Simulation summary

AuCuF6 (R-3) was studied in r2SCAN meta-GGA (remark: doubtful: two programs disagree under PBEsol), where its average nearest-neighbor distance ⟨dNN⟩ equals 1.950 angstrom.